Simulation summary

Compound	Space group	Method	Mean density of states in a window of roughly ±0.2 eV centred on E<sub>F</sub> [states/eV per atom]
ScPS2	C2/c	r2SCAN+SOC	0.396
Zr<sub>2</sub>AuGa<sub>3</sub>	R-3m	PBEsol	0.511